Calculated properties

Within DD-PBE0 on HSE06 geometries, Si on Al's site next to a vacancy of Al in alpha-Al2O3 in R-3c (charge -1, spin 1/2, about C1 symmetry, nucleus: Al with 6 O at 1.84 to 1.99 Å, 1.99 Å from the atom with the most spin) is found to have a quadrupole coupling eQVzz/h of ²⁷Al of 4.92 MHz and a net spin on the atom (in its Voronoi cell) of -0.006 electrons.